Simulation summary

When CsUZrTe5 [Pmma] is calculated with r²SCAN+rVV10, the plasma frequency is 2.27 eV, the root-mean-square Fermi velocity is 4.89 ×10⁵ m/s, the product of resistivity and mean free path is 64.0 ×10⁻¹⁶ Ω m², the lowest free-carrier plasma energy is 0.13 eV, the Drude plasma energy (maximum over directions) is 3.83 eV and the ρλ product along the best axis is 25.6 ×10⁻¹⁶ Ω m². We ran r2SCAN on Zr2Co2In [Cmmm, #65] and found that its plasma frequency is 2.80 eV, its root-mean-square Fermi velocity is 3.25 ×10⁵ m/s, its product of resistivity and mean free path is 21.7 ×10⁻¹⁶ Ω m², its lowest free-carrier plasma energy is 1.81 eV, its Drude plasma energy (maximum over directions) is 3.68 eV and its ρλ product along the best axis is 13.1 ×10⁻¹⁶ Ω m². We ran r²SCAN+rVV10 on Cs2RbP2 [C2/c, #15] and found that its plasma frequency is 0.22 eV, its root-mean-square Fermi velocity is 0.91 ×10⁵ m/s, its product of resistivity and mean free path is 952 ×10⁻¹⁶ Ω m², its lowest free-carrier plasma energy is 0.14 eV, its Drude plasma energy (maximum over directions) is 0.27 eV and its ρλ product along the best axis is 685 ×10⁻¹⁶ Ω m². When Nb6MnGa [Pm-3] is calculated with r2SCAN, the plasma frequency is 3.16 eV, the root-mean-square Fermi velocity is 3.34 ×10⁵ m/s, the product of resistivity and mean free path is 18.3 ×10⁻¹⁶ Ω m² and the current spin polarisation P is 48 %. When Sc2Ru3Sn [Cmmm, #65] is calculated with r2SCAN, the plasma frequency is 4.79 eV, the root-mean-square Fermi velocity is 4.95 ×10⁵ m/s, the product of resistivity and mean free path is 11.7 ×10⁻¹⁶ Ω m², the lowest free-carrier plasma energy is 4.45 eV, the Drude plasma energy (maximum over directions) is 5.13 eV and the ρλ product along the best axis is 9.97 ×10⁻¹⁶ Ω m². We ran r2SCAN on TiNb4Rh5 [P4/mmm, #123] and found that its plasma frequency is 5.91 eV, its root-mean-square Fermi velocity is 5.40 ×10⁵ m/s, its product of resistivity and mean free path is 8.08 ×10⁻¹⁶ Ω m², its lowest free-carrier plasma energy is 5.18 eV, its Drude plasma energy (maximum over directions) is 6.24 eV and its ρλ product along the best axis is 7.27 ×10⁻¹⁶ Ω m². When CrRhPt2 [I-4m2, #119] is calculated with r2SCAN, the plasma frequency is 4.64 eV, the root-mean-square Fermi velocity is 3.46 ×10⁵ m/s, the product of resistivity and mean free path is 8.81 ×10⁻¹⁶ Ω m², the lowest free-carrier plasma energy is 3.60 eV, the Drude plasma energy (maximum over directions) is 5.08 eV and the ρλ product along the best axis is 7.57 ×10⁻¹⁶ Ω m². We ran r²SCAN+rVV10 on K3Ce3TiS8 [R-3m, #166] and found that its plasma frequency is 0.35 eV, its root-mean-square Fermi velocity is 0.54 ×10⁵ m/s, its product of resistivity and mean free path is 342 ×10⁻¹⁶ Ω m², its lowest free-carrier plasma energy is 0.11 eV, its Drude plasma energy (maximum over directions) is 0.42 eV and its ρλ product along the best axis is 240 ×10⁻¹⁶ Ω m². We ran r2SCAN on CoPd3Al6 [P3m1, #156] and found that its plasma frequency is 5.28 eV, its root-mean-square Fermi velocity is 7.29 ×10⁵ m/s, its product of resistivity and mean free path is 13.2 ×10⁻¹⁶ Ω m², its lowest free-carrier plasma energy is 4.11 eV, its Drude plasma energy (maximum over directions) is 5.78 eV and its ρλ product along the best axis is 10.9 ×10⁻¹⁶ Ω m². We ran r2SCAN on YPd2In [P63/mmc, #194] and found that its plasma frequency is 5.17 eV, its root-mean-square Fermi velocity is 5.99 ×10⁵ m/s, its product of resistivity and mean free path is 11.7 ×10⁻¹⁶ Ω m², its lowest free-carrier plasma energy is 4.08 eV, its Drude plasma energy (maximum over directions) is 5.64 eV and its ρλ product along the best axis is 10.1 ×10⁻¹⁶ Ω m². We ran r2SCAN on SrMgPt2Zn2 [P-3m1, #164] and found that its plasma frequency is 5.10 eV, its root-mean-square Fermi velocity is 7.58 ×10⁵ m/s, its product of resistivity and mean free path is 15.3 ×10⁻¹⁶ Ω m², its lowest free-carrier plasma energy is 3.72 eV, its Drude plasma energy (maximum over directions) is 5.67 eV and its ρλ product along the best axis is 12.6 ×10⁻¹⁶ Ω m². We ran r2SCAN on CaZrPd2 [P4/mmm, #123] and found that its plasma frequency is 4.60 eV, its root-mean-square Fermi velocity is 5.18 ×10⁵ m/s, its product of resistivity and mean free path is 12.8 ×10⁻¹⁶ Ω m², its lowest free-carrier plasma energy is 3.91 eV, its Drude plasma energy (maximum over directions) is 4.91 eV and its ρλ product along the best axis is 11.8 ×10⁻¹⁶ Ω m². When Rh2NiGa [Fm-3m, #225] is calculated with r2SCAN, the plasma frequency is 4.65 eV, the root-mean-square Fermi velocity is 3.44 ×10⁵ m/s, the product of resistivity and mean free path is 11.9 ×10⁻¹⁶ Ω m² and the current spin polarisation P is 55 %. We ran r2SCAN on CaYCu [I4mm, #107] and found that its plasma frequency is 3.61 eV, its root-mean-square Fermi velocity is 4.37 ×10⁵ m/s, its product of resistivity and mean free path is 18.0 ×10⁻¹⁶ Ω m², its lowest free-carrier plasma energy is 3.56 eV, its Drude plasma energy (maximum over directions) is 3.71 eV and its ρλ product along the best axis is 17.9 ×10⁻¹⁶ Ω m². When CrIr2Pd [R-3m, #166] is calculated with r2SCAN, the plasma frequency is 5.83 eV, the root-mean-square Fermi velocity is 4.69 ×10⁵ m/s, the product of resistivity and mean free path is 7.78 ×10⁻¹⁶ Ω m², the lowest free-carrier plasma energy is 3.10 eV, the Drude plasma energy (maximum over directions) is 6.79 eV and the ρλ product along the best axis is 5.99 ×10⁻¹⁶ Ω m². When Sc6AgAl5 [Cmmm] is calculated with r2SCAN, the plasma frequency is 2.96 eV, the root-mean-square Fermi velocity is 3.51 ×10⁵ m/s, the product of resistivity and mean free path is 21.0 ×10⁻¹⁶ Ω m², the lowest free-carrier plasma energy is 2.80 eV, the Drude plasma energy (maximum over directions) is 3.13 eV and the ρλ product along the best axis is 18.7 ×10⁻¹⁶ Ω m². When Sc2VGaC [P4/mmm, #123] is calculated with r2SCAN, the plasma frequency is 2.32 eV, the root-mean-square Fermi velocity is 3.39 ×10⁵ m/s, the product of resistivity and mean free path is 32.7 ×10⁻¹⁶ Ω m², the lowest free-carrier plasma energy is 2.19 eV, the Drude plasma energy (maximum over directions) is 2.55 eV and the ρλ product along the best axis is 27.5 ×10⁻¹⁶ Ω m². When La4Zn5Ge6 [Cmc21, #36] is calculated with r2SCAN, the plasma frequency is 1.13 eV, the root-mean-square Fermi velocity is 3.47 ×10⁵ m/s, the product of resistivity and mean free path is 144 ×10⁻¹⁶ Ω m², the lowest free-carrier plasma energy is 0.84 eV, the Drude plasma energy (maximum over directions) is 1.47 eV and the ρλ product along the best axis is 92.8 ×10⁻¹⁶ Ω m². When CaRuSb [P4/nmm, #129] is calculated with r2SCAN, the plasma frequency is 2.89 eV, the root-mean-square Fermi velocity is 3.38 ×10⁵ m/s, the product of resistivity and mean free path is 20.5 ×10⁻¹⁶ Ω m², the lowest free-carrier plasma energy is 2.21 eV, the Drude plasma energy (maximum over directions) is 3.18 eV and the ρλ product along the best axis is 17.4 ×10⁻¹⁶ Ω m². We ran r²SCAN+rVV10 on Rb2Tl2Br5 [Ima2, #46] and found that its plasma frequency is 1.76 eV, its root-mean-square Fermi velocity is 6.34 ×10⁵ m/s, its product of resistivity and mean free path is 102 ×10⁻¹⁶ Ω m², its lowest free-carrier plasma energy is 0.63 eV, its Drude plasma energy (maximum over directions) is 2.22 eV and its ρλ product along the best axis is 67.1 ×10⁻¹⁶ Ω m². When Mg3Cu2Ga9 [Immm, #71] is calculated with r2SCAN, the plasma frequency is 5.98 eV, the root-mean-square Fermi velocity is 9.39 ×10⁵ m/s, the product of resistivity and mean free path is 13.6 ×10⁻¹⁶ Ω m², the lowest free-carrier plasma energy is 5.23 eV, the Drude plasma energy (maximum over directions) is 6.73 eV and the ρλ product along the best axis is 11.0 ×10⁻¹⁶ Ω m². We ran r2SCAN on Cu6TiGeSe8 [F-43m, #216] and found that its plasma frequency is 1.65 eV, its root-mean-square Fermi velocity is 1.55 ×10⁵ m/s and its product of resistivity and mean free path is 31.5 ×10⁻¹⁶ Ω m². We ran r2SCAN on Mg14AlSn [Amm2, #38] and found that its plasma frequency is 5.64 eV, its root-mean-square Fermi velocity is 8.32 ×10⁵ m/s, its product of resistivity and mean free path is 13.6 ×10⁻¹⁶ Ω m², its lowest free-carrier plasma energy is 5.60 eV, its Drude plasma energy (maximum over directions) is 5.66 eV and its ρλ product along the best axis is 13.3 ×10⁻¹⁶ Ω m². When TmRu2Ge2 [I4/mmm, #139] is calculated with r2SCAN, the plasma frequency is 4.35 eV, the root-mean-square Fermi velocity is 5.52 ×10⁵ m/s, the product of resistivity and mean free path is 15.0 ×10⁻¹⁶ Ω m², the lowest free-carrier plasma energy is 3.82 eV, the Drude plasma energy (maximum over directions) is 5.25 eV and the ρλ product along the best axis is 10.6 ×10⁻¹⁶ Ω m².